## CsK3Pb2O6 (space group Pm)
LDA results
remark: doubtful: it includes the strain energy of another functional's geometry
mixing enthalpy with respect to Cmcm Cs2PbO3 and Cmcm K2PbO3: -2.268 meV/atom